Calculated properties

1. the reaction HI* → H* + I* on Ru(0001) precovered with 1.3 dmbd per nm², 1.59 nm² cell, dmbd: 2,3-dimethylbutadiene: rev-vdW-DF2 (remark: this method missed its lab check on clean surfaces' barriers) reaction barrier measured from the adsorbed reactant 0.16 eV, transition-state energy relative to the separately adsorbed products 2.49 eV
2. on Rh(100), the step BH<sub>2</sub>OC(CH<sub>3</sub>)(CHC(CH<sub>3</sub>)(O))(a) → acac(a) + BH<sub>2</sub>(a), acac: acetylacetonate: r2SCAN+rVV10//rev-vdW-DF2 (remark: the same calculation in rev-vdW-DF2 missed its lab check; a lower, chelated state may have been missed; further bonds break past the saddle) reaction barrier measured from the adsorbed reactant 0.78 eV